First-principles data

GGA-PBEsol gives a (010) slab of orthorhombic Al3 As1 N1 P1 (space group Imm2) (3.7 Å thick layer) a surface energy per unit area of 0.75 J m-2.
DFT-LDA gives a (001) slab of K2NiF4-type Ba₂ZrO₄ (20.2 Å thick layer) (remark: doubtful: it includes the strain energy of another functional's geometry) a surface energy per unit area of 0.68 J m-2.
GGA-PBEsol gives a (0001) slab of β-MoSi₂ (space group P6₂22) (6.6 Å thick layer) a surface energy per unit area of 2.31 J m-2.
rVV10 predicts that a (100) slab of orthorhombic B1 Co1 (space group Pnma) (7.6 Å thick layer) (remark: doubtful: it includes the strain energy of another functional's geometry) has a surface energy per unit area of 3.22 J m-2.
DFT-LDA gives a (112̄0) slab of rhombohedral C2 Hf1 Ta1 (space group R3̄m) (6.3 Å thick layer) a surface energy per unit area of 3.96 J m-2.
Measurements on Ag (Fm-3m) find a mean surface energy of 1.14 J/m² (crystal-vapour). GGA-PBE gives the (111) surface of Ag (space group Fm-3m) (18.7 Å film) (remark: doubtful: it includes the strain energy of another functional's geometry) a surface energy per unit area of 0.71 J m-2.
GGA-PBEsol predicts that a (001) slab of monoclinic Ge1 Mn2 Si1 (space group P2₁) (13.8 Å thick layer) (remark: doubtful: it includes the strain energy of another functional's geometry) has a surface energy per unit area of 2.23 J m-2.
GGA-PBEsol predicts that the (110) surface of B2 CoFe (space group Pm-3m) (9.9 Å film) has a surface energy per unit area of 2.62 J m-2.
GGA-PBE gives a (110) slab of monoclinic Al1 O4 Ta1 (space group C2/m) (7.2 Å thick layer) a surface energy per unit area of 0.74 J m-2.
PET-OMAD-S (machine-learned potential) predicts that a (111) slab of L12 Ag₃In (4.9 Å thick layer) has a surface energy per unit area of 0.78 J m-2.
DFT-LDA gives a (110) slab of cubic Al1 Nb1 Ru2 (space group Fm3̄m) (8.7 Å thick layer) (remark: doubtful: it includes the strain energy of another functional's geometry) a surface energy per unit area of 2.92 J m-2.
MACE-MPA-0 (machine-learned potential) predicts that a (112̄0) slab of rhombohedral C1 N3 Nb1 Ti3 (space group R3m) (6.0 Å thick layer) has a surface energy per unit area of 2.52 J m-2.